Simulation summary

Formula	Symmetry	System	Method	Remark	Result
TiO2 bulk	P42/mnm	etch reaction TiO2(s) + 4 CH3OH(g) → Ti(OCH3)4(g) + 2 H2O(g)	r²SCAN+rVV10	-	net reaction energy per atom removed 0.90 eV
(102) twin boundary in m-ZrO2	-	-	r²SCAN	from thin grains and few k-points, so it can be tenths of an eV off	calculated Eg 4.28 eV
substitutional F_O in the a-SiO2-based stack between TaN(001) electrodes, O excess 4.0 nm⁻²	-	interface #1, 2.5 Å from the electrode's outermost atomic layer, first shell of 1 Si and 1 Ta, 8.0×10¹³/cm²	HSE	one site in one model; only its sign was checked against measurements	shift in electron barrier height (positive if the EWF increases) -0.34 eV
B at the Σ9 (221)[1-10] symmetric tilt grain boundary in bcc Mo	-	interstitial, 3.36 solute atoms per nm²	PBEsol + Landauer transport	the same calculation in r2SCAN missed its lab check on pure metals' clean boundaries; the solute changed the boundary's structure; may not be converged	excess specific resistance relative to the clean boundary 0.155 fΩ m²; ASR (area-specific resistance) 1.00 fΩ m²; 1 − T̄ (T̄ = mean electron transmission probability) 55.4 %; Landauer conductance per unit area 0.5532 ×10¹⁵ S/m²
AlMe3 adsorbed on amorphous InGaZnO4 with 6.9 OH per nm²	-	coverage 0.86 per nm², reacted: split into AlC2H6 (on O) and CH3 (on Ga), 1 Al-C bond opened	RPBE-D3//r²SCAN+rVV10	not checked against measurements; one small patch, and a learned potential made the glass; counts from the monomer, though the vapour can be largely dimers; the surface is metastable, as it has a lower form; other products may be lower	reactive adsorption energy from the gas (negative if exothermic) -2.53 eV
Ga_BV_N centre in freestanding single-layer hexagonal BN	-	-	r²SCAN+rVV10	a lower bound, as the guest's own compounds aren't counted; not checked against measurements	neutral defect formation energy under B-rich conditions, with μ_Ga referenced to solid Ga 5.67 eV; neutral defect formation energy under N-rich conditions, with μ_Ga referenced to solid Ga 5.67 eV
Sm-substituted Pbca HfO2 (antipolar orthorhombic), Sm/(all cations) = 18.8%, compensating O vacancy site fraction = 4.69%	-	σ = 0, single SQS configuration, Hf26Sm6O61	r²SCAN+rVV10	not checked against measurements; a more distorted form of the stress-free antipolar phase is lower	min(apc, bpc, cpc) 5.108 angstrom; intermediate pseudocubic lattice constant 5.143 angstrom; pseudocubic long-axis length 5.242 angstrom
F⁻-induced Si–N bond scission in Si(OH)3-N(SiH3)2 (a cluster representing silicon nitride) in water	-	extra explicit waters: 3, etchant: 1 M, mechanism: associative	ωB97M-V/C-PCM//B3LYP-D4	this method missed its lab check; in ωB97M-V/SMD it lies below a neighboring minimum, so is no barrier from that side	ΔG‡ for Si-N cleavage with H transfer via TS3 measured from the separated reactants at 25 °C 70.2 kJ mol⁻¹
Si(CH3)3* dissociation into Si(CH3)2* and CH3* on the Al-terminated θ-CuAl2(001) surface	-	-	r²SCAN+rVV10//rev-vdW-DF2	not checked against measurements	reaction energy E_rxn, non-interacting separate adsorbates -0.13 eV
monoclinic HfO2	-	Hf-site Sn (Sn_Hf), charge -1, spin 1/2, about C1 symmetry, nucleus: O with 3 Hf at 2.11 to 2.18 Å, 2.51 Å from the atom with the most spin	HSE	this charge is never the stable one	a_iso(¹⁷O) -36.5 MHz; anisotropic ¹⁷O hyperfine coupling constant b (A∥ = a + 2b) -6.35 MHz; ¹⁷O quadrupole coupling constant 1.15 MHz; asymmetry of the EFG tensor 0.66; ∫(ρ↑ − ρ↓) dV over the atom's Voronoi cell 0.051 electrons; l = 0 projected spin population in the atom's PAW sphere 0.004 electrons
α-quartz SiO2(0001) surface with 9.7 geminal OH groups per nm²	-	etch step (*O)2SiF(OH) + HF(g) → (*O)2SiF2 + H2O(g) (HF replacing OH), simulation cell of 1.44 nm²	transition-state theory on RPBE//r²SCAN+rVV10	r2SCAN+rVV10 missed its lab check on barriers	common logarithm of the rate in s⁻¹ per empty site for crossing the barrier from the gas at 1 Torr and 25 °C -13.2; common logarithm of the rate in s⁻¹ per empty site for crossing the barrier from the gas at 1 Torr and 250 °C -6.7; common logarithm of the rate in s⁻¹ per empty site for crossing the barrier from the gas at 1 Torr and 600 °C -3.2; log10 of the forward rate constant (s⁻¹) at 25 °C, starting from the adsorbed reactant -7.2; log10 of the forward rate constant (s⁻¹) at 250 °C, starting from the adsorbed reactant 1.1
the aqueous conversion of [Mn(SO4)(H2O)5] (octahedral, sextet, ligand bound by 1 sulfuryl O) to [Mn(SO4)(H2O)4] (octahedral, sextet, ligand bound by 2 sulfuryl O)	-	balanced by liquid water; ligand, in any protonation state: sulfate	r²SCAN-D4/SMD//B3LYP-D4 with no outer waters	not checked against measurements	standard ΔG at 25 °C 11.4 kJ mol⁻¹
Ni-doped tetragonal (P42/nmc) ZrO2 with Ni on 9.38% of cation sites and compensating vacancies on 4.69% of O sites	-	σ = 0, single SQS configuration, Zr29Ni3O61	HSE	not checked against measurements; the tetragonal cell is distorted, and is tetragonal only on average	min(apc, bpc, cpc) 5.069 angstrom; intermediate pseudocubic lattice constant 5.103 angstrom; pseudocubic long-axis length 5.115 angstrom
the gas-phase reaction MoO2Cl2 → MoOCl2 + O	-	-	a collision-limit estimate on CCSD(T)//PBE0-D3(BJ) with Lindemann falloff	not checked against measurements	log10 of the upper-bound first-order rate constant (s⁻¹) at 300 °C under 100 Pa of N2 -36.2
(2×1) Ge(100) with one hydrogen atom chemisorbed on each atom of the surface dimers	-	etch step (*Ge)2(*GeH)GeH + HCl(g) → (*Ge)2(*GeH)GeCl + H2(g) (HCl replacing H), simulation cell of 1.28 nm²	r²SCAN+rVV10	not checked against measurements	E_ads = E(surface + reactant) − E(surface) − E(reactant) -0.20 eV; reaction energy ΔEr (free reactants → free products) -0.70 eV; energy of the adsorbed products relative to the separated reactants -0.74 eV; desorption energy of the gas-phase product 0.04 eV
amorphous In-Zn oxide (In:Zn = 1:1)	-	Zn atom (bonded to 3 O and 1 H; to 4 O without the defect; 1.78 Å from the defect) at an O vacancy holding one H (charge -1; as H on metal; the missing O was bonded to 2 In and 1 Zn; nearest metals In at 1.6 Å, In at 1.8 Å, Zn at 2.3 Å, In at 3.2 Å and In at 3.3 Å)	LAK on r²SCAN geometries	such values missed their lab check; a learned potential made the glass; the structure isn't a minimum in HSE06; it may ionize in a larger cell; metals trap two of the electrons, and in HSE06 such forms are almost never as stable as charge +1	⁶⁷Zn quadrupole coupling constant (C_Q) 30.5 MHz